DFT results

## ordered CdSe0.125Te0.875 (P-42m, no. 111)
PET-MAD-S 1.6 (machine-learned potential) results
remark: doubtful
isotropic average of the lattice thermal conductivity tensor at 300 K: 3.909 W/(m K)
phonon thermal conductivity perpendicular to the c-axis at 300 K: 3.967 W/(m K)
κ_L,c(300 K): 3.794 W/(m K)
Tr(κ_L)/3 at 300 K with zero isotopic mass variance: 3.948 W/(m K)

## Na2TlInF6 (R3, no. 146), +4.5% [0001]/[11-20] shear strain
SevenNet-0 (machine-learned potential) results
E_strain: 1.223 meV/atom
shearing stress: 0.505 GPa

## Cu2AuAsSe4 (I-42m, no. 121)
MACE-MPA-0 (machine-learned potential) results
elastic stiffness constant C44: 13.56 GPa
highest zone-center phonon frequency of the computed cell: 200.0 cm^-1
ν_H: 0.395
v_L (polycrystal): 3.287 km/s
S-wave velocity of the polycrystalline material: 1.368 km/s
elastic Debye temperature θ_D: 160.9 K

## Sc3LiIn3Si2 (P-62m, no. 189)
PBEsol results
remark: without LO-TO splitting
highest optical phonon frequency at Γ: 462 cm^-1

## LiZrRhSi (F-43m)
PET-MAD-S 1.6 (machine-learned potential) results
v_L (polycrystal): 5.659 km/s
S-wave velocity of the polycrystalline material: 2.884 km/s
elastic Debye temperature θ_D: 393.0 K

## K2NaIrH6 (Fm-3m, no. 225), (110) in-plane biaxial strain of +0.8%
OFR2 results
mean atomic volume: 12.7 Å³ per atom

## HfTaWMo (Pmmm)
r²SCAN results
electrical resistivity at 300 K: 14.3 μΩ-cm

## Ba2AlBiO6 (Fm-3m)
r²SCAN results
remark: doubtful: the gap is so narrow that the bands may be inverted
electron effective mass m*: 0.13 m0

## ordered Mg0.75Hg0.25Se (R-3m, no. 166)
HSEsol results
calculated minimum direct band gap: 1.274 eV

## Mg2Co3In (Cmmm, no. 65)
PBEsol results
total magnetic moment per atom: 0.13 μB/atom

## tetragonal BaO2 (I4/mmm), +1.5% uniaxial strain along [001], other dimensions held
revPBE0 results
calculated minimum direct band gap: 4.720 eV

## BaNi3 (R-3m), -1% uniaxial strain along [0001]
OFR2 results
mean atomic volume: 18.6 Å³ per atom

## BiSeBr (P21/m)
HSE06+D3 results
shortest Br–neighbor distance in the first coordination shell: 3.060 angstrom
largest Br–ligand distance in the first coordination shell: 3.100 angstrom

## Au2Ag2Al (I4/mmm)
r²SCAN results
E_f: -0.19 eV/atom

## ordered Sr2BO3Br0.5Cl0.5 (P3m1, no. 156)
r²SCAN results
frequency of the lowest Γ-point optical mode (negative values denote imaginary frequencies): 66.01 cm^-1
average high-frequency dielectric constant: 2.888
mean long-wavelength refractive index: 1.700
refractive index difference n_e − n_o: -0.034

## Ba2Al2Se5 (P-3m1, no. 164)
optB88-vdW results
compression modulus: 40 GPa